First-principles data

Ir [Fm-3m, No. 225], ledge along [001] on the (110)-oriented surface, vicinal model: unreconstructed (320), single-height steps, terrace width = 6.8 Å by RPBE on rescaled PBEsol geometries (remark: rough, as it depends on the slab's thickness; such dipoles came out smaller than the few measured ones) -> step dipole moment per repeat unit (positive when it reduces the work function) 0.003 D